Crystal; Space group; Theory; Energy of mixing from Hg2GeSe4 and Mg2GeSe4 in the I-4 structure [meV/atom]
ordered Mg1.5Hg0.5GeSe4; C2; optB88-vdW; -0.511